unsupported 8-cation-layer Hf0.5Zr0.5O2 (011) slab cleaved from the monoclinic P21/c phase, interleaved Hf and Zr planes, top and bottom surfaces each with 1 HCl adsorbed per 38 Å² cell | r2SCAN+rVV10 (remark: not checked against measurements) | surface excess stress parallel to the cell edge of length 5.11 Å (positive values indicate tension) -1.74 N/m | surface stress f⊥ (perpendicular to the 5.11 Å cell edge, positive for tension) 1.77 N/m | shear surface stress along the 5.11 Å cell edge (absolute value) 0.13 N/m
Ta2Si [I4/mcm, #140], freestanding 0.64-nm-diameter nanowire oriented along the [001] direction, 10 atoms per unit cell, composition Ta6Si4 | PBEsol on rescaled r2SCAN geometries (remark: not checked against measurements) | excess energy with respect to bulk at 0 K with diamond-cubic silicon as the reference for surplus atoms 1.749 eV/atom | excess energy per unit nominal surface area at 0 K with diamond-structure silicon as the reference for surplus atoms 2.80 J m⁻²
amorphous SiO2 surface with 4.1 fluorine atoms per square nanometer, etch step (*O)2SiF2 + ClF3(g) → (*O)SiF3 + *OClF2 (ClF3 breaking the Si-O back bond; once the site has reacted with 1 HF), at the Si atom initially bonded to two F (1.56, 1.57 Å) and two O (1.60, 1.60 Å), 1.60 Å bond cleaved, 1.45 nm² surface cell | HSE06-D3(BJ)//r2SCAN+rVV10 (remark: one edge is a state of the slab's back; one patch of a glass that a learned potential made; one site of one small amorphous model; the surface is metastable, as it has a lower form) | calculated energy gap Eg of the thin slab with its surface states prior to the reaction 7.67 eV | E_HOMO − E_vac of the slab before reaction -9.83 eV | vacuum-aligned LUMO level of the starting slab -2.16 eV | calculated energy gap Eg of the thin slab with its surface states at the transition state 4.15 eV | calculated post-reaction thin-slab bandgap (products adsorbed, surface states included) 4.76 eV
rhombohedral AlLaO3, platinum substitutional on lanthanum (Pt_La) | r2SCAN (remark: the spin is unsure) | local magnetic moment on the Pt atom in charge state 0, within its PAW sphere 0.60 Bohr magnetons | local magnetic moment on the Pt atom in charge state -2, within its PAW sphere 0.76 Bohr magnetons